Computed values

Compound, Space group, System, Theory, Result
Hf₆NO, "R-3, No. 148", under an applied pressure of 1.5 GPa, DFT-HSE06, density of states within about 0.2 eV of the Fermi level 0.297 states/eV per atom
SnCdTe₂, "P4/mmm, No. 123", -, DFT-HSE06, density of states within about 0.2 eV of the Fermi level 0.154 states/eV per atom; mean Fermi velocity 8.010 10⁵ m/s